DFT results

compound, case, method, remark, out-of-plane polar cation-anion offset in cation plane 1 [Å], out-of-plane polar cation-anion offset in cation plane 2 [Å], out-of-plane polar cation-anion offset in cation plane 3 [Å], out-of-plane polar cation-anion offset in cation plane 4 [Å], out-of-plane polar cation-anion offset in cation plane 5 [Å], out-of-plane polar cation-anion offset in cation plane 6 [Å]
short-circuited SrRuO3/PbTiO3/SrRuO3 (001) capacitor with a tetragonal P4mm film and SrO-terminated electrodes, "21 cation planes thick, ending in TiO2, cubic perovskite SrRuO3 strained to fit the film, abrupt single-domain model, planes counted from the interface that the polarization points away from", r2SCAN+rVV10, not checked against measurements, 0.21, 0.22, 0.19, 0.23, 0.19, 0.23